Computed values

We ran r²SCAN-D4/SMD//B3LYP-D4 with no outer waters on the aqueous conversion of [ScCl(OH)(H2O)4]⁺ (octahedral, singlet) to [ScCl(OH)(H2O)5]⁺ (pentagonal bipyramidal, singlet) (atom balance closed with H2O(liq)) (remark: not checked against measurements) and found that its ΔG°(25 °C) is 14.8 kJ mol⁻¹.

We ran ωB97M-V/SMD//B3LYP-D4 with no outer waters on the aqueous conversion of [Ge(C6H6O7)(OH)2(H2O)] (trigonal bipyramidal, singlet, ligand bound by 1 alcohol O and 1 carboxyl O, protonated at carboxyl O ×2) to [Ge(C6H7O7)(OH)3] (tetrahedral, singlet, ligand bound by 1 alcohol O, protonated at carboxyl O ×3) (balanced by liquid water; ligand, in any protonation state: citrate) (remark: not checked against measurements) and found that its ΔG°(25 °C) is 2.0 kJ mol⁻¹.

When the aqueous conversion of [CeCl(H2O)7]²⁺ (dodecahedral, doublet) to [CeCl(H2O)6]²⁺ (capped trigonal prismatic, doublet) (balanced by liquid water) is calculated with ωB97M-V/SMD//B3LYP-D4 with no outer waters (remark: not checked against measurements), the ΔG°(25 °C) is 10.6 kJ mol⁻¹.

When the aqueous conversion of [In(C2O4)(H2O)4]⁺ (octahedral, singlet, ligand bound by 2 carboxyl O) to [In(C2O4)(H2O)5]⁺ (capped trigonal prismatic, singlet, ligand bound by 2 carboxyl O) (balanced by liquid water; ligand, in any protonation state: oxalate) is calculated with ωB97M-V/SMD//B3LYP-D4 with no outer waters (remark: not checked against measurements), the ΔG°(25 °C) is 8.7 kJ mol⁻¹.

When the aqueous conversion of [TiO(SO4)(H2O)4] (distorted octahedral, singlet, ligand bound by 1 sulfuryl O) to [Ti(SO4)(OH)2(H2O)3] (octahedral, singlet, ligand bound by 1 sulfuryl O) (balanced by liquid water; ligand, in any protonation state: sulfate) is calculated with r²SCAN-D4/SMD//B3LYP-D4 with no outer waters (remark: not checked against measurements), the ΔG°(25 °C) is -11.2 kJ mol⁻¹.

We ran ωB97M-V/SMD//B3LYP-D4 with 12 explicit outer waters and a learned potential's vibrations on the aqueous conversion of [Pb(OH)2(H2O)2] (seesaw, singlet) to [Pb(OH)2(H2O)] (trigonal pyramidal, singlet) (atom balance closed with H2O(liq)) (remark: not checked against measurements; unsure by about 10 kJ/mol) and found that its ΔG°(25 °C) is 2.0 kJ mol⁻¹.

We ran PBE0-D3(BJ)/SMD//B3LYP-D4 with no outer waters on the aqueous conversion of [Mn(C2H8N2)(H2O)4]²⁺ (octahedral, sextet, ligand bound by 2 amine N) to [Mn(C2H8N2)(H2O)3]²⁺ (trigonal bipyramidal, sextet, ligand bound by 2 amine N) (balanced by liquid water; ligand, in any protonation state: ethylenediamine) (remark: not checked against measurements) and found that its ΔG°(25 °C) is 11.5 kJ mol⁻¹.

When the aqueous conversion of [Si(C6H6O7)(OH)2(H2O)] (trigonal bipyramidal, singlet, ligand bound by 1 alcohol O and 1 carboxyl O, protonated at carboxyl O ×2) to [Si(C6H6O7)(OH)2] (tetrahedral, singlet, ligand bound by 1 alcohol O and 1 carboxyl O, protonated at carboxyl O ×2) (balanced by liquid water; ligand, in any protonation state: citrate) is calculated with ωB97M-V/SMD//B3LYP-D4 with 12 explicit outer waters and a learned potential's vibrations (remark: not checked against measurements; unsure by about 10 kJ/mol), the ΔG°(25 °C) is 26.0 kJ mol⁻¹.

When the aqueous conversion of [TiO(C2H4O2)(H2O)4]²⁺ (distorted octahedral, singlet, ligand bound by 1 carboxyl O, protonated at carboxyl O) to [Ti(C2H4O2)(OH)2(H2O)3]²⁺ (octahedral, singlet, ligand bound by 1 carboxyl O, protonated at carboxyl O) (balanced by liquid water; ligand, in any protonation state: acetate) is calculated with ωB97M-V/SMD//B3LYP-D4 with no outer waters (remark: not checked against measurements), the ΔG°(25 °C) is 10.9 kJ mol⁻¹.

When the aqueous conversion of [Mn(HO2)2(H2O)4] (octahedral, sextet, ligand bound by 2 O, protonated at O ×2) to [Mn(HO2)(H2O2)(OH)(H2O)2] (trigonal bipyramidal, sextet, ligand bound by 1 O and 1 OH, protonated at O ×2 and coordinated O) (balanced by liquid water; ligand, in any protonation state: peroxide) is calculated with r²SCAN-D4/SMD//B3LYP-D4 with no outer waters (remark: not checked against measurements), the ΔG°(25 °C) is 4.9 kJ mol⁻¹.

We ran LC-ωPBE-D3(BJ)/SMD//B3LYP-D4 with no outer waters on the aqueous conversion of [Ni(NH3)5(H2O)]²⁺ (octahedral, triplet) to [Ni(NH3)5]²⁺ (square pyramidal, triplet) (balanced by liquid water) (remark: not checked against measurements) and found that its ΔG°(25 °C) is 6.9 kJ mol⁻¹.

When the aqueous conversion of [CuO(H2O)4]⁺ (square pyramidal, triplet) to [Cu(OH)2(H2O)2]⁺ (square planar, singlet) (balanced by liquid water) is calculated with ωB97M-V/SMD//B3LYP-D4 with no outer waters (remark: not checked against measurements), the ΔG°(25 °C) is 29.6 kJ mol⁻¹.

We ran r²SCAN-D4/SMD//B3LYP-D4 with no outer waters on the aqueous conversion of [HfF3(OH)(H2O)2] (octahedral, singlet) to [HfF3(OH)(H2O)3] (capped octahedral, singlet) (atom balance closed with H2O(liq)) (remark: not checked against measurements) and found that its ΔG°(25 °C) is 26.2 kJ mol⁻¹.

We ran PBE0-D3(BJ)/SMD//B3LYP-D4 with no outer waters on the aqueous conversion of [Ce(H2PO4)(H2O)8]³⁺ (tricapped trigonal prismatic, singlet, ligand bound by 1 phosphoryl O, protonated at phosphoryl O ×2) to [Ce(H2PO4)(H2O)7]³⁺ (square antiprismatic, singlet, ligand bound by 1 phosphoryl O, protonated at phosphoryl O ×2) (balanced by liquid water; ligand, in any protonation state: phosphate) (remark: not checked against measurements) and found that its ΔG°(25 °C) is -9.1 kJ mol⁻¹.

When the aqueous conversion of [In(HO2)3(H2O)3] (octahedral, singlet, ligand bound by 3 O, protonated at O ×3) to [In(HO2)3(H2O)4] (pentagonal bipyramidal, singlet, ligand bound by 3 O, protonated at O ×3) (balanced by liquid water; ligand, in any protonation state: peroxide) is calculated with r²SCAN-D4/SMD//B3LYP-D4 with no outer waters (remark: not checked against measurements), the ΔG°(25 °C) is 17.8 kJ mol⁻¹.

When the aqueous conversion of [RuF2(OH)2(H2O)2] (octahedral, triplet) to [RuF2(OH)2(H2O)2] (octahedral, singlet) is calculated with ωB97M-V/SMD//B3LYP-D4 with no outer waters (remark: not checked against measurements), the ΔG°(25 °C) is 36.7 kJ mol⁻¹.